Compound  System  Functional  Remark  Specific surface energy (mean of both faces, relative to the crystal and free HCl at 0 K) [J/m²]  Energy above the monoclinic bulk (space group P21/c), with HCl referenced to the free molecule at 0 K [meV per cation]  Energy of the uncleaved crystal above the bulk monoclinic phase (space group P21/c) [meV per cation]
free-standing HfO₂ slab (parent phase: polar orthorhombic Pca21, orientation: (001), cation layers: 6)  polar axis [001], adsorbates: Cl⁻ (positive face) and H⁺ (negative face), 1 each per 26 Å²  one-shot HSE06 on r2SCAN+rVV10 orbitals and geometries  not checked against measurements  1.18  392.1  71.9